Calculated properties

Formula	Case	Method	Remark	Result
amorphous Ga2O3	Ga atom (bonded to 4 O; 3.85 Å from the defect) at an O vacancy (charge 0; the missing O was bonded to 3 Ga; nearest metals Ga at 1.3 Å, Ga at 1.8 Å, Ga at 1.9 Å, Ga at 3.2 Å and Ga at 3.4 Å)	LAK on r²SCAN geometries	such values missed their lab check; a learned potential made the glass; includes a lasting rearrangement of the glass; the sign means little, as η is near 1	nuclear quadrupole coupling constant C_Q of ⁷¹Ga -21.9 MHz
sapphire (Al2O3)	vacant O site neighboring interstitial H (Va_O–H_i), lowest-energy configuration for each charge state	HSE06	not checked against measurements	variation in defect formation energy with Fermi level at the top of the valence band, charge state -1, isotropic volume change of -1.5% 105 meV; variation in defect formation energy with Fermi level at the top of the valence band, charge state -1, isotropic volume change of +1.5% -116 meV; formation energy at -2% (001) biaxial strain relative to the unstrained crystal, charge state -1, Fermi level at the valence band maximum 314 meV; formation energy at +2% (001) biaxial strain relative to the unstrained crystal, charge state -1, Fermi level at the valence band maximum -586 meV; change in defect formation energy at -1% strain under uniaxial stress along [100] for charge state -1, most favorable orientation, Fermi level at the VBM -29 meV; change in defect formation energy at +1% strain under uniaxial stress along [100] for charge state -1, most favorable orientation, Fermi level at the VBM -168 meV
Si(100)(2×1)-F, one F atop each dimer atom	etch step (*Si)2(*SiF)Si• + CF4(g) → (*Si)2(*SiF)SiF + CF3(g) (the dangling bond taking F from CF4), surface area of 1.18 nm² per cell	r²SCAN+rVV10	-	length of the newly formed Si-F bond in the product 1.60 Å
near-surface C out-diffusion in Rh(111)	carbon at 1.8 atoms/nm², resurfacing from the most favorable site at most 2.15 Å deep to the most favorable surface site	BEEF-vdW on rescaled rev-vdW-DF2 geometries	-	E_a (overall, without ZPE) 0.74 eV
gas-phase reaction CF3I → CF2I + F	-	a collision-limit estimate on PBE0-D3(BJ)	not checked against measurements	log10 of an upper bound on the high-pressure rate constant in s⁻¹ at 200 °C -35.1; log10 of an upper bound on the high-pressure rate constant in s⁻¹ at 300 °C -25.8; log10 of an upper bound on the high-pressure rate constant in s⁻¹ at 400 °C -19.3
wurtzite Al0.83Sc0.17N with compensating vacancies on 2.08% of the cation sites and compensating vacancies on 2.08% of the N sites	stress-free, one quasi-random Al39Sc8N47 cell, single domain	r²SCAN+rVV10	-	piezo coefficient d33 12.3 pm/V; piezo coefficient d31 -4.3 pm/V; piezo coefficient d15 -2.7 pm/V; effective piezoelectric coefficient d33,f of a clamped film along c 8.36 pm/V
third transition state in the aqueous cleavage of the Si-O bond of Si(OH)3-OPO(OH)2 (a cluster model of phosphosilicate glass) by water	3 further explicit waters, in pure water, associative path; at this point: Si-O breaks	ωB97M-V/SMD//B3LYP-D4	-	Wiberg bond order between the central Si and the leaving O 0.26; IAO partial charge of the central Si 1.91 e; IAO charge on the leaving O -1.00 e
monoclinic HfO2(001) on amorphous SiO2	O atom (bonded to 1 H at 0.96 Å and 1 Si at 1.64 Å with an angle of 112°; bonded to the added H; 2.0 Å into the amorphous SiO2 from the interface) at interstitial H (charge +1; 2.2 Å into the amorphous SiO2 from the interface) in a stack	PBEsol ΔSCF on HSE06 geometries	atoms' shifts narrowly missed their lab check; one small model of the interface; includes a wider rearrangement of the stack; includes this model's interface dipole	O 1s CLS vs. the average BE in the defect-free m-HfO2 interior 2.00 eV; initial-state component of the O 1s CLS vs. the mean line in the interior of pristine m-HfO2 0.22 eV; screening part of the O 1s XPS chemical shift, measured from the mean line position within the monoclinic HfO2 with the defect absent 1.78 eV
an O vacancy holding two H in amorphous In-Ga-Zn oxide (In:Ga:Zn = 1:1:4)	mean over sites, Fermi level at the conduction band minimum, against ½O2 and ½H2	DD-PBE0	a learned potential made the glass; not checked against measurements	energy required to form the defect in charge state +2 3.60 eV; energy required to form the defect in charge state 0 3.65 eV
surface reaction CH3CHC(O)CHC(ads) + O(ads) → CH3CC(O)CHC(ads) + OH(ads) on Ru(0001)	-	harmonic transition-state theory on r²SCAN+rVV10//rev-vdW-DF2	the same calculation in rev-vdW-DF2 missed its lab check on barriers	log10 of the forward reaction rate per site in s⁻¹ at unit coverages and 200 °C -5.4; log10 of the forward reaction rate per site in s⁻¹ at unit coverages and 300 °C -2.1; log10 of the forward reaction rate per site in s⁻¹ at unit coverages and 400 °C 0.2; log10 of the reverse rate constant in s⁻¹ at 300 °C, per site at unit coverages 5.5
amorphous HfO2 with 6.7 OH per nm²	reaction C3H9OSi* + H* → C3H10OSi at a full inhibitor layer of (diethylamino)trimethylsilane (bound by SiMe3(NEt2) + H* → SiC3H9* + C4H11N; 2.5 per nm²), 1.19 nm² cell	rev-vdW-DF2//r²SCAN+rVV10	r2SCAN+rVV10 missed its lab check on layers' densities and losses; one patch of a glass that a learned potential made	energy barrier to reaction 1.17 eV; energy change of reaction, with the products still adsorbed 1.03 eV; energy of reaction to the separated products 1.83 eV; by-product desorption energy 0.80 eV
gas-phase reaction Mo(NtBu)2(OH)2 → Mo(NtBu)2(OH) + OH	-	a collision-limit estimate on r²SCAN-D4//PBE0-D3(BJ)	not checked against measurements	log10 of an upper bound on the high-pressure rate constant in s⁻¹ at 200 °C -28.6; log10 of an upper bound on the high-pressure rate constant in s⁻¹ at 300 °C -20.3; log10 of an upper bound on the high-pressure rate constant in s⁻¹ at 400 °C -14.5